Simulation summary

crystal & symmetry & theory & result \\
\hline
Sn$_2$ZnAuBa$_2$ & P-6m2, no. 187 & r²SCAN & barium 5d density of states at the Fermi energy per eV per barium atom 0.39; gold 5d density of states at the Fermi energy per eV per gold atom 0.19; zinc 3d density of states at the Fermi energy per eV per zinc atom 0.008; tin 5s density of states at the Fermi energy per eV per tin atom 0.018; tin 5p density of states at the Fermi energy per eV per tin atom 0.96 \\
TaScB$_3$ & Cmcm, no. 63 & r²SCAN & scandium 3d density of states at the Fermi energy per eV per scandium atom 0.52; tantalum 5d density of states at the Fermi energy per eV per tantalum atom 0.49; boron 2p density of states at the Fermi energy per eV per boron atom 0.093 \\
V$_2$TiC$_2$ & Immm, no. 71 & r²SCAN & titanium 3d density of states at the Fermi energy per eV per titanium atom 0.39; vanadium 3d density of states at the Fermi energy per eV per vanadium atom 0.63; carbon 2p density of states at the Fermi energy per eV per carbon atom 0.044 \\
AgMg$_5$La$_6$ & Cmmm, no. 65 & r²SCAN & lanthanum 5d density of states at the Fermi energy per eV per lanthanum atom 1.43; lanthanum 4f density of states at the Fermi energy per eV per lanthanum atom 0.10; silver 4d density of states at the Fermi energy per eV per silver atom 0.098 \\
PtNi$_4$Ca$_2$Ge$_3$ & P-4m2, no. 115 & r²SCAN & calcium 3d density of states at the Fermi energy per eV per calcium atom 0.38; nickel 3d density of states at the Fermi energy per eV per nickel atom 0.90; platinum 5d density of states at the Fermi energy per eV per platinum atom 0.76; germanium 4s density of states at the Fermi energy per eV per germanium atom 0.059; germanium 4p density of states at the Fermi energy per eV per germanium atom 0.56 \\
CoLa$_2$GeN & P2$_1$/m, no. 11 & r²SCAN & lanthanum 5d density of states at the Fermi energy per eV per lanthanum atom 0.34; lanthanum 4f density of states at the Fermi energy per eV per lanthanum atom 0.063; cobalt 3d density of states at the Fermi energy per eV per cobalt atom 1.13; germanium 4s density of states at the Fermi energy per eV per germanium atom 0.011; germanium 4p density of states at the Fermi energy per eV per germanium atom 0.34; nitrogen 2p density of states at the Fermi energy per eV per nitrogen atom 0.17 \\
La$_8$As$_3$SeS$_4$ & R-3m, no. 166 & r²SCAN+rVV10 & lanthanum 5d density of states at the Fermi energy per eV per lanthanum atom 0.50; lanthanum 4f density of states at the Fermi energy per eV per lanthanum atom 0.10; arsenic 4s density of states at the Fermi energy per eV per arsenic atom 0.001; arsenic 4p density of states at the Fermi energy per eV per arsenic atom 0.072; selenium 4p density of states at the Fermi energy per eV per selenium atom 0.053; sulfur 3p density of states at the Fermi energy per eV per sulfur atom 0.041 \\
TeSe & Fm-3m, no. 225 & r²SCAN+rVV10 & tellurium 5s density of states at the Fermi energy per eV per tellurium atom 0.025; tellurium 5p density of states at the Fermi energy per eV per tellurium atom 0.56; selenium 4p density of states at the Fermi energy per eV per selenium atom 0.39 \\
AgPd$_9$Ti$_2$ & P4/mmm, no. 123 & r²SCAN & titanium 3d density of states at the Fermi energy per eV per titanium atom 0.45; palladium 4d density of states at the Fermi energy per eV per palladium atom 0.47; silver 4d density of states at the Fermi energy per eV per silver atom 0.10 \\
Ga$_2$Mg$_3$Y & Immm, no. 71 & r²SCAN & yttrium 4d density of states at the Fermi energy per eV per yttrium atom 0.85; gallium 4s density of states at the Fermi energy per eV per gallium atom 0.058; gallium 4p density of states at the Fermi energy per eV per gallium atom 0.27 \\
Nb14VSn & P4/mmm & r²SCAN & niobium 4d density of states at the Fermi energy per eV per niobium atom 1.02; vanadium 3d density of states at the Fermi energy per eV per vanadium atom 0.91; tin 5s density of states at the Fermi energy per eV per tin atom 0.10; tin 5p density of states at the Fermi energy per eV per tin atom 0.29 \\
ZrIrSi2 & Cmcm & r²SCAN & zirconium 4d density of states at the Fermi energy per eV per zirconium atom 1.03; iridium 5d density of states at the Fermi energy per eV per iridium atom 0.45; silicon 3p density of states at the Fermi energy per eV per silicon atom 0.23 \\
Co$_9$Mg$_2$Y & R-3m, no. 166 & r²SCAN & yttrium 4d density of states at the Fermi energy per eV per yttrium atom 0.43; cobalt 3d density of states at the Fermi energy per eV per cobalt atom 0.67 \\
D019 Al$_3$La & - & r²SCAN & lanthanum 5d density of states at the Fermi energy per eV per lanthanum atom 0.51; lanthanum 4f density of states at the Fermi energy per eV per lanthanum atom 0.068; aluminum 3p density of states at the Fermi energy per eV per aluminum atom 0.22 \\
orthorhombic erbium iron germanide Er$_3$FeGe$_3$ & Cmcm, orthorhombic & r²SCAN & erbium 5d density of states at the Fermi energy per eV per erbium atom 0.75; iron 3d density of states at the Fermi energy per eV per iron atom 0.63; germanium 4s density of states at the Fermi energy per eV per germanium atom 0.016; germanium 4p density of states at the Fermi energy per eV per germanium atom 0.16 \\
ordered Sr$_{0.95}$Ca$_{0.05}$ & P4/mmm, no. 123 & r²SCAN & strontium 4d density of states at the Fermi energy per eV per strontium atom 0.54; calcium 3d density of states at the Fermi energy per eV per calcium atom 0.34 \\
LaMgPd4 & F-43m & r²SCAN & lanthanum 5d density of states at the Fermi energy per eV per lanthanum atom 0.34; lanthanum 4f density of states at the Fermi energy per eV per lanthanum atom 0.041; palladium 4d density of states at the Fermi energy per eV per palladium atom 0.45 \\
InFeTa$_6$ & Pm-3, no. 200 & r²SCAN & tantalum 5d density of states at the Fermi energy per eV per tantalum atom 0.91; iron 3d density of states at the Fermi energy per eV per iron atom 0.42; indium 5s density of states at the Fermi energy per eV per indium atom 0.032; indium 5p density of states at the Fermi energy per eV per indium atom 0.23 \\
Cu$_4$Pt$_5$Pd & P4/mmm, no. 123 & r²SCAN & palladium 4d density of states at the Fermi energy per eV per palladium atom 1.76; platinum 5d density of states at the Fermi energy per eV per platinum atom 1.16; copper 3d density of states at the Fermi energy per eV per copper atom 0.49 \\
Hf$_2$Si & P-62m, no. 189 & r²SCAN & hafnium 5d density of states at the Fermi energy per eV per hafnium atom 0.44; silicon 3p density of states at the Fermi energy per eV per silicon atom 0.079 \\
Mg7IrPt2 & P3m1 & r²SCAN & iridium 5d density of states at the Fermi energy per eV per iridium atom 0.34; platinum 5d density of states at the Fermi energy per eV per platinum atom 0.11 \\
GaPtMg$_2$La & I4mm, no. 107 & r²SCAN & lanthanum 5d density of states at the Fermi energy per eV per lanthanum atom 0.93; lanthanum 4f density of states at the Fermi energy per eV per lanthanum atom 0.12; platinum 5d density of states at the Fermi energy per eV per platinum atom 0.22; gallium 4s density of states at the Fermi energy per eV per gallium atom 0.042; gallium 4p density of states at the Fermi energy per eV per gallium atom 1.04 \\
Ga$_2$Rh$_4$MgY & P4/mmm, no. 123 & r²SCAN & yttrium 4d density of states at the Fermi energy per eV per yttrium atom 0.17; rhodium 4d density of states at the Fermi energy per eV per rhodium atom 0.30; gallium 4s density of states at the Fermi energy per eV per gallium atom 0.042; gallium 4p density of states at the Fermi energy per eV per gallium atom 0.20 \\
Mg$_8$Ca & I4/mmm, no. 139 & r²SCAN & calcium 3d density of states at the Fermi energy per eV per calcium atom 0.81 \\
Pt$_6$Ba$_2$GeSi & C2/m, no. 12 & r²SCAN & barium 5d density of states at the Fermi energy per eV per barium atom 0.13; platinum 5d density of states at the Fermi energy per eV per platinum atom 0.18; germanium 4s density of states at the Fermi energy per eV per germanium atom 0.024; germanium 4p density of states at the Fermi energy per eV per germanium atom 0.32; silicon 3p density of states at the Fermi energy per eV per silicon atom 0.27 \\
Sc3Zr5 & Cmmm & r²SCAN & scandium 3d density of states at the Fermi energy per eV per scandium atom 0.94; zirconium 4d density of states at the Fermi energy per eV per zirconium atom 1.39 \\
AuLa$_6$As$_5$ & C2/m, no. 12 & r²SCAN+rVV10 & lanthanum 5d density of states at the Fermi energy per eV per lanthanum atom 0.75; lanthanum 4f density of states at the Fermi energy per eV per lanthanum atom 0.051; gold 5d density of states at the Fermi energy per eV per gold atom 0.032; arsenic 4s density of states at the Fermi energy per eV per arsenic atom 0.006; arsenic 4p density of states at the Fermi energy per eV per arsenic atom 0.055 \\
ZnCoY$_2$ & Amm2, no. 38 & r²SCAN & yttrium 4d density of states at the Fermi energy per eV per yttrium atom 0.78; cobalt 3d density of states at the Fermi energy per eV per cobalt atom 0.44; zinc 3d density of states at the Fermi energy per eV per zinc atom 0.010 \\
HfRhPtAu & I-4m2 & r²SCAN & hafnium 5d density of states at the Fermi energy per eV per hafnium atom 0.38; rhodium 4d density of states at the Fermi energy per eV per rhodium atom 0.45; platinum 5d density of states at the Fermi energy per eV per platinum atom 0.20; gold 5d density of states at the Fermi energy per eV per gold atom 0.089 \\
ZnLa$_3$Si$_2$ & Pnma, no. 62 & r²SCAN & lanthanum 5d density of states at the Fermi energy per eV per lanthanum atom 0.66; lanthanum 4f density of states at the Fermi energy per eV per lanthanum atom 0.056; zinc 3d density of states at the Fermi energy per eV per zinc atom 0.011; silicon 3p density of states at the Fermi energy per eV per silicon atom 0.12 \\
AuRh$_2$Ru & P4/mmm, no. 123 & r²SCAN & ruthenium 4d density of states at the Fermi energy per eV per ruthenium atom 1.13; rhodium 4d density of states at the Fermi energy per eV per rhodium atom 0.89; gold 5d density of states at the Fermi energy per eV per gold atom 0.27 \\
Au$_2$Ag$_3$Ba & P6/mmm, no. 191 & r²SCAN & barium 5d density of states at the Fermi energy per eV per barium atom 1.01; silver 4d density of states at the Fermi energy per eV per silver atom 0.081; gold 5d density of states at the Fermi energy per eV per gold atom 0.062 \\